Formula  Space group  Case  Theory  Remark  Result  observed
P21/c-phase Hf0.5Zr0.5O2 doped with vanadium (12.5% of cation sites), charge-balanced by cation vacancies (3.12% of cation sites)  -  stress-free, one quasi-random Zr14Hf13V4O64 cell  r²SCAN+rVV10  not checked against measurements  ΔE relative to the polar Pca2_1 phase -49.8 meV per formula unit  -
β-Ga2O3  -  Mg atom occupying a Ga lattice site, on the 4i site with 6 O neighbours at a mean 2.00 Å  r²SCAN with HSE06 band edges + a polaron self-interaction correction  the host's gap may be too narrow; this method missed its lab check  (0/-1) CTL above the VBM 1.28 eV; (0/-1) CTL below the CBM 2.92 eV  Ga2O3 (β, C2/m): defect level above the valence band = 1.05 eV (for Mg, acceptor, peak specific to Mg doping, approximate, PICTS), defect level above the valence band = 1.1 eV (single crystal, for Mg, acceptor (0/-), level assumed equal to activation energy, resistivity activation energy)
the aqueous equilibrium [Ga(H2O)6]³⁺ + C2H3N3 ⇌ [Ga(C2H3N3)(H2O)5]³⁺ + H2O  -  ligand, in any protonation state: 1,2,3-triazole  PBE0-D3(BJ)/SMD//B3LYP-D4 with 12 explicit outer waters  the same calculation in ωB97M-V/SMD missed its lab check; the method's mean absolute error on like measurements is 2.2 log units  log K for binding at 25 °C -1.0  -
cubic Y2O3  Ia-3  Y vacancy defect, in its lowest form at each charge  DD-r²SCAN  not checked against measurements  relaxation volume in charge state 0 4.5 Å³  -
the reaction Ti(N(CH3)2)4(g) + Al(C2H5)3(g) → TiAl(s) + 2 HN(CH3)2(g) + 2 CH3NCH2(g) + 3 C2H4(g) + 3/2 H2(g)  -  -  ωB97M(2) with measured sublimation enthalpies and rev-vdW-DF2's formation energy of the solid  the same calculation in ωB97M-V missed its lab check  reaction enthalpy at 298 K 5.32 eV  -
Al(CH3)3 adsorbed on Al-terminated θ-CuAl2(001) precovered with 2.2 acac per nm²  -  1.83 nm² cell, acac: acetylacetonate  rev-vdW-DF2  this method missed its lab check on clean surfaces; the layer has a lower arrangement that the search missed; the clean surface's cell may differ in width; it binds differently on the clean surface  ΔΔE_ads vs. clean surface (positive = weaker binding) 0.53 eV  -
gaseous PCl3  -  -  PBE0-D3(BJ)  -  r(P-Cl) between the central atom and the ligand 2.048 angstrom; IAO partial charge of the central P atom 0.71 e; Bader charge of the central P atom 1.65 e  -
rearranged model of F-containing a-SiO2 with HF adsorbed at an areal density of 0.7 nm⁻²  -  1.45 nm² cell  r²SCAN+rVV10  a rebuilt layer, which a real surface needn't reach; from a provisional projection; one patch of a glass that a learned potential made  mean H-O ICOHP for added hydrogen bonded to 1 O -9.25 eV; mean ICOBI per H–O bond, added H with 1 O neighbors 0.78  -
bilayer of WSSe (S-W-Se from the bottom) on MoSSe (S-Mo-Se from the bottom) in AbA BcB stacking  -  sites lettered from the bottom, anions in capitals, strained to a common lattice  HSE06 on r²SCAN+rVV10 geometries  not checked against measurements  calculated bandgap energy 1.60 eV  -
Pca2₁ ZrO2 with 6.25% Dy on cation sites, compensated by vacancies on 1.56% of O sites  -  stress-free, one quasi-random Zr30Dy2O63 cell  r²SCAN+rVV10  -  crystallographic density 6.160 g/cm³; effective polar phonon frequency ω_eff 297 1/cm  -
amorphous InGaZnO4 (a-InGaZnO4)  -  O atom (bonded to 1 In, 2 Ga and 1 Zn; 3.11 Å from the defect) at an O vacancy (charge 0; the missing O was bonded to 3 In and 1 Ga; nearest metals In at 1.9 Å, In at 2.0 Å, In at 2.5 Å, Ga at 2.5 Å and Ga at 2.9 Å)  HSE06 on r²SCAN geometries  such values missed their lab check; a learned potential made the glass  nuclear quadrupole coupling constant C_Q of ¹⁷O -2.08 MHz  -
bare NiSi(010), in the setting Pnma, whose b is the shortest axis  -  Br atom (bonded to Si of the surface) of reacted HBr (split into Br (on Si) and H (on Si)), coverage 0.89 per nm²  RPBE ΔSCF on r²SCAN+rVV10 geometries  its lab check passed, but had no case like this; the thin slab distorts; the surface is metastable, as it has a lower form; other products may be lower  Br 3d5/2 core-level binding energy (CLBE, Fermi-level reference, aligned to one measured peak) 68.87 eV  -